First-principles data

Compound	Space group	Theory	Formation energy [eV/atom]
AgAlTi2O6	P4/mmm, No. 123	DFT-PBE	-1.97